First-principles data

With GGA-PBE, we obtain for AlW₂Ti₂C₃ in P3m1, no. 156 a density of states N(E) averaged over approximately EF ± 0.4 eV of 0.297 states/eV per atom. Calculations on NbVSe₄ in P2₁/c, no. 14 (spin-paired calculation) with HSEsol yield a calculated band gap Eg of 0.0 eV.